[PET-OMAD-S (machine-learned potential)] tantalum niobium titanium nitride (TaNbTiN3) (space group P3, #143), V_Ti^{0} defect, 36-atom cell, from the pure elements: defect formation energy = 5.92 eV
[PET-OMat-S+D3(BJ) (machine-learned potential)] Cd6TeS3Se2 (space group Cm, #8), V_Se^{0} defect (site 2 of 2), 36-atom cell, from the pure elements: defect formation energy = 2.73 eV
[PET-MAD-S 1.6 (machine-learned potential)] TaMoSe4 (space group P-6m2), neutral H interstitial, 24-atom cell, from the pure elements (remark: doubtful: it includes the strain energy of another functional's geometry): defect formation energy = -0.33 eV
[revPBE] MgZn5O6 (space group P3m1), neutral Zn vacancy (site 3 of 5), 36-atom cell, from the pure elements (remark: doubtful: it includes the strain energy of another functional's geometry): defect formation energy = 5.17 eV
[PBEsol] tantalum niobium carbide (TaNb2C3) (space group I4/mmm, #139), V_C^{0} defect (next to 2 Nb and 4 Ta), 30-atom cell, from the pure elements (remark: doubtful: it includes the strain energy of another functional's geometry): defect formation energy = 0.56 eV
[PBE+rVV10L] Zr2GeSiO8 (space group Cmm2, #35), V_O^{0} defect (site 4 of 4), 24-atom cell, from the pure elements (remark: doubtful: it includes the strain energy of another functional's geometry): defect formation energy = 4.49 eV
[vdW-DF2] 3R-AgGaO2, O_i^{0} defect, 28-atom cell, from the pure elements (remark: doubtful: it includes the strain energy of another functional's geometry): defect formation energy = 2.85 eV
[AM05] lautite (CuAsS) (space group Pnma, #62), As_i^{0} defect, 24-atom cell, from the pure elements (remark: doubtful: it includes the strain energy of another functional's geometry): defect formation energy = 1.89 eV
[PBEsol] lanthanum platinum silicide (LaPt3Si) (space group Pm, #6), V_La^{0} defect, 30-atom cell, from the pure elements: defect formation energy = 4.60 eV
[LDA] BiSc3Se2Te3S, neutral Se vacancy (next to 2 Bi and 4 Sc) in a sheet, 20-atom cell, from the pure elements (remark: doubtful: it includes the strain energy of another functional's geometry): defect formation energy = 3.12 eV
[LDA] ordered AlP0.75As0.25 (space group Amm2, #38), V_Al^{0} defect (next to 4 P), under -1.2% of biaxial strain in the (001) plane, 32-atom cell, from the pure elements: defect formation energy = 5.14 eV
[MACE-MPA-0 (machine-learned potential)] InCu3O2 (space group R-3m), neutral In vacancy, 24-atom cell, from the pure elements: defect formation energy = 0.39 eV
[PBE] CuPt-ordered InAs0.5Sb0.5, V_In^{0} defect (next to 1 As and 3 Sb), 28-atom cell, from the pure elements (remark: doubtful: it includes the strain energy of another functional's geometry): defect formation energy = 1.38 eV
[AM05] InAl2Sb3 (space group P3m1), neutral Al-on-Sb antisite (site 2 of 6), 36-atom cell, from the pure elements (remark: doubtful: it includes the strain energy of another functional's geometry): defect formation energy = 1.84 eV
[LDA] ordered Ge1.5Si1.5N4 (space group R3, #146), V_Si^{0} defect, 28-atom cell, from the pure elements (remark: doubtful: it includes the strain energy of another functional's geometry): defect formation energy = 10.63 eV
[GFN1-xTB (tight binding)] Ru (space group Fm-3m, #225), Ru_i^{0} defect, 36-atom cell, from the pure elements: defect formation energy = 4.99 eV
[PBE] tantalum niobium oxide (TaNbO5) (space group P2_1/m, #11), V_Ta^{0} defect, 28-atom cell, from the pure elements: defect formation energy = 17.17 eV
[PBEsol] silver copper oxide (AgCu7O4) (space group C2/m, #12), V_Cu^{0} defect (site 4 of 4), 36-atom cell, from the pure elements: defect formation energy = 0.74 eV
[LDA] Nb2Mo2Ge3Si5 (space group Amm2, #38), V_Ge^{0} defect (site 3 of 3), 36-atom cell, from the pure elements (remark: doubtful: it includes the strain energy of another functional's geometry): defect formation energy = 3.14 eV
[r²SCAN+rVV10] SnSSe (space group Imma, #74), Se_S^{0} defect, 24-atom cell, from the pure elements (remark: doubtful: it includes the strain energy of another functional's geometry): defect formation energy = 0.20 eV
[PBEsol] HfTi4N5 (space group R-3m), neutral Hf vacancy, 40-atom cell, from the pure elements: defect formation energy = 2.61 eV
[PBE] titanium tungsten germanide (Ti9WGe6) (space group Amm2, #38), W_Ti^{0} defect (site 4 of 4), 32-atom cell, from the pure elements: defect formation energy = 1.50 eV
[PBE] orthorhombic OsB2, V_B^{0} defect, 24-atom cell, B-rich: defect formation energy = 0.90 eV
[r2SCAN] O3-NaCoO2 (space group R-3m), neutral Co vacancy, 28-atom cell, from the pure elements (remark: doubtful: it includes the strain energy of another functional's geometry): defect formation energy = 4.32 eV